Calculated properties

Ti9Re7Ni2 (P-31m) (partner: Cu(111)) was studied in r2SCAN, where its W_adh with Cu(111) (DFT, r²SCAN) equals 3.06 J m-2 and its wetting ratio with the copper (111) surface calculated using the r²SCAN meta-GGA equals 0.97.

an In0.5Al0.125Ga0.375As/InAs0.1875P0.8125 heterostructure, pseudomorphic on InP(001) was studied in HSE06 + spin-orbit coupling, where its conduction band lineup (InAs0.1875P0.8125 measured from In0.5Al0.125Ga0.375As) equals 0.0929 eV, its valence band lineup (In0.5Al0.125Ga0.375As measured from InAs0.1875P0.8125) equals 0.249 eV, its calculated bandgap of In0.5Al0.125Ga0.375As equals 0.825 eV and its calculated bandgap of InAs0.1875P0.8125 equals 1.17 eV.

cubic Ar(100) grown on cubic MnS(100) was studied in r²SCAN+rVV10, where its work of separation W_sep equals 0.168 J m-2, its shortest interatomic distance across the interface equals 3.51 Å and its interfacial dipole equals -0.323 eV.

Mo2Ni3P (R-3m) (partner: Zn(0001), face: (0 0 1)) was studied in r²SCAN+rVV10, where its work of adhesion to Zn(0001) (r2SCAN+rVV10) equals 4.16 J m-2.

Within r²SCAN+rVV10 with HSE06 band edges, a brownmillerite-type Ca2Al2O5(010)/orthorhombic Ca2Ga2O5(010) stack is found to have a valence band lineup (Ca2Al2O5 measured from Ca2Ga2O5) of 0.122 eV and a conduction band lineup (Ca2Al2O5 measured from Ca2Ga2O5) of 1.41 eV.

Within r²SCAN+rVV10 with HSE06 band edges, a cubic RbBr(100)/X1-La2SiO5(10-1) stack is found to have a valence band lineup (RbBr measured from La2SiO5) of -0.115 eV and a conduction band lineup (RbBr measured from La2SiO5) of -0.997 eV.

Within r²SCAN+rVV10 with HSE06 band edges, TiAl(101) on MgF2(101) (rutile structure) is found to have an n-type barrier height of 2.75 eV.

FePt on amorphous HfO2 was studied in r²SCAN with HSE06 band edges (remark: a learned potential made the glass; doubtful), where its p-type barrier height equals 3.13 eV.

Cd4OS3 (I-42m) was studied in HSE06, where its calculated min. direct gap equals 1.59 eV and its calculated band gap with SOC equals 1.58 eV.

Within r²SCAN+rVV10, cubic CaS(100) grown on tetragonal BaHfN2(001) is found to have a work of separation W_sep of 1.12 J m-2, a shortest interatomic distance across the interface of 2.79 Å and an interfacial dipole of 2.24 eV.

Within r²SCAN+rVV10, hexagonal Pt2B(10-10) grown on cubic BeS(110) is found to have a shortest interatomic distance across the interface of 1.94 Å and an interfacial dipole of 0.722 eV.

Within r²SCAN+rVV10, P-3m1 SrZn2As2(10-11) on P4mm BaTiO3(100) is found to have a work of separation W_sep of 1.21 J m-2, a shortest interatomic distance across the interface of 2.25 Å and an interfacial dipole of -0.416 eV.

Within r²SCAN+rVV10, fcc Pd(110) grown on cubic ZnS(110) is found to have a shortest interatomic distance across the interface of 2.30 Å and an interfacial dipole of 0.000337 eV.

an In0.3125Ga0.6875As/AlAs0.8125Sb0.1875 heterostructure, pseudomorphic on In0.25Ga0.75As(001) was studied in HSE06 + spin-orbit coupling, where its conduction band lineup (AlAs0.8125Sb0.1875 measured from In0.3125Ga0.6875As) equals 0.540 eV, its valence band lineup (In0.3125Ga0.6875As measured from AlAs0.8125Sb0.1875) equals 0.298 eV, its calculated bandgap of In0.3125Ga0.6875As equals 0.809 eV and its calculated bandgap of AlAs0.8125Sb0.1875 equals 1.65 eV.

Within r2SCAN, K3Mo4O12 (Im-3m) is found to have a total magnetic moment per atom of 0.0 Bohr magnetons per atom.

a fluorite CaF2(110)/orthorhombic LaFeO3(100) stack was studied in r²SCAN+rVV10 with HSE06 band edges, where its valence band lineup (CaF2 measured from LaFeO3) equals -3.12 eV and its conduction band lineup (CaF2 measured from LaFeO3) equals 2.71 eV.

a cubic CaS(100)/PbFCl-type LaSF(001) stack was studied in r²SCAN+rVV10 with HSE06 band edges, where its valence band lineup (CaS measured from LaSF) equals 0.289 eV and its conduction band lineup (CaS measured from LaSF) equals 1.33 eV.

orthorhombic Zr2Se(100) grown on cubic ZnS(110) was studied in r²SCAN+rVV10, where its shortest interatomic distance across the interface equals 2.52 Å and its interfacial dipole equals -0.501 eV.

Within r²SCAN+rVV10, tetragonal BiOI(001) grown on tetragonal SnO(001) is found to have a work of separation W_sep of 0.308 J m-2, a shortest interatomic distance across the interface of 4.16 Å and an interfacial dipole of -0.193 eV.

a tetragonal Rb2HgO2(001)/cubic CdTe(100) stack was studied in r²SCAN+rVV10 with HSE06 band edges, where its valence band lineup (Rb2HgO2 measured from CdTe) equals -0.348 eV and its conduction band lineup (Rb2HgO2 measured from CdTe) equals 1.75 eV.

Pt2Si in contact with Ge(001) was studied in r²SCAN with HSE06 band edges, where its n-type barrier height equals 0.682 eV and its p-type barrier height equals -0.0290 eV.

Within r²SCAN+rVV10, F-43m GaSb(110) on Pnma SnSe(100) is found to have a work of separation W_sep of 0.299 J m-2, a shortest interatomic distance across the interface of 2.48 Å and an interfacial dipole of 0.835 eV.

tetragonal AlInAs2(100) [zincblende (110)] grown on cubic ZrO2(110) was studied in r²SCAN+rVV10, where its work of separation W_sep equals 1.21 J m-2, its shortest interatomic distance across the interface equals 1.72 Å and its interfacial dipole equals 2.46 eV.

Rh2Si in contact with InGaAs2(110) was studied in r2SCAN, where its interface energy equals 1.01 J m-2.